DFT results

Within r2SCAN, LaRu$_3$B$_2$ (P6/mmm, hexagonal) is found to have a most intense Raman peak of 508 cm⁻¹.
orthorhombic MgGeN2 (Pna21) was studied in r2SCAN, where its most intense Raman peak equals 596 cm⁻¹, its strongest Raman peak area as % of total spectral area equals 52, its Raman efficiency of the strongest peak equals 170 ×10⁻⁹ per cm per sr, its total Raman scattering efficiency S equals 320 ×10⁻⁹ per cm per sr and its ⟨ε$_∞$⟩ equals 4.64.
kesterite AZTS was studied in r2SCAN, where its most intense Raman peak equals 334 cm⁻¹, its strongest Raman peak area as % of total spectral area equals 45, its Raman efficiency of the strongest peak equals 8800 ×10⁻⁹ per cm per sr, its total Raman scattering efficiency S equals 20000 ×10⁻⁹ per cm per sr and its ⟨ε$_∞$⟩ equals 6.76.
Cd2SeS (P3m1) was studied in r2SCAN+rVV10 and r2SCAN, where its most intense Raman peak equals 130 cm⁻¹, its strongest Raman peak area as % of total spectral area equals 41, its Raman efficiency of the strongest peak equals 81 ×10⁻⁹ per cm per sr, its total Raman scattering efficiency S equals 200 ×10⁻⁹ per cm per sr and its ⟨ε$_∞$⟩ equals 5.89.
cristobalite-like germanium(IV) selenide (I-42d, tetragonal) was studied in r2SCAN+rVV10 and r2SCAN, where its most intense Raman peak equals 180 cm⁻¹, its strongest Raman peak area as % of total spectral area equals 57, its Raman efficiency of the strongest peak equals 7600 ×10⁻⁹ per cm per sr, its total Raman scattering efficiency S equals 13000 ×10⁻⁹ per cm per sr and its ⟨ε$_∞$⟩ equals 6.93.
K$_2$(HCO$_3$)F·H$_2$O (P2$_1$/m, monoclinic) was studied in r2SCAN, where its most intense Raman peak equals 3298 cm⁻¹, its strongest Raman peak area as % of total spectral area equals 18, its Raman efficiency of the strongest peak equals 27 ×10⁻⁹ per cm per sr, its total Raman scattering efficiency S equals 150 ×10⁻⁹ per cm per sr and its ⟨ε$_∞$⟩ equals 2.07.
Within r2SCAN, NiAs-type CuSn is found to have a most intense Raman peak of 112 cm⁻¹.
Within r2SCAN, 2H-silver indium oxide is found to have a most intense Raman peak of 612 cm⁻¹, a strongest Raman peak area as % of total spectral area of 78, a Raman efficiency of the strongest peak of 45 ×10⁻⁹ per cm per sr, a total Raman scattering efficiency S of 58 ×10⁻⁹ per cm per sr and a ⟨ε$_∞$⟩ of 5.08.